Calculated properties

Task: estimate the HISS result for substitutional cobalt on the hafnium site in baddeleyite-type hafnium oxide (total spin moment of 2 μB in the +1 charge state and 3 μB in the 0 charge state, with a metastable structure in the 0 charge state) (remark: the same atoms are lower as another defect; the spin is unsure; a lower electronic state was found; the host also self-traps holes; such barriers missed their lab check, and real ones can be far lower).
Answer: classical activation energy for hole capture at charge 0, from the CC diagram 0.01 eV and Marcus barrier for valence-band hole capture by the 0 charge state 0.02 eV